Simulation summary

1. 4H-silicon carbide in #186, complex formed by Si-site Mg and Si-site Ti, on the hexagonal site of Si and the quasi-cubic site of Si, net spin 3 μB at charge +1 and 2 μB at charge 0: HISS (remark: the spin is unsure; the pair isn't bound at some charges) mass-weighted displacement ΔQ between the charge states (+1/0) 0.89 amu^½ Å, largest displacement of an atom between the charge states (+1/0) 0.10 Å